r2SCAN gives CsRbK2BeAs2 (R3m) a lattice constant a of 5.782 Å, a lattice constant c of 27.58 Å, a density of 2.841 g/cm³ and a mean distance to the nearest neighbour of 2.916 Å.
r2SCAN predicts that HfMoTi2Si4 (Pm) has a density of 6.652 g/cm³, a mean distance to the nearest neighbour of 2.486 Å, a lattice constant a of 5.018 Å, a lattice constant b of 3.682 Å, a lattice constant c of 6.519 Å and a β of the conventional cell of 91.13 °.
LDA gives NbN2F4 (P-1) (remark: doubtful: it includes the strain energy of another functional's geometry) a formation energy of -2.08 eV per atom.
TPSS predicts that KAuS2 (Pmmm) has a volume of 27.5 Å³ per atom.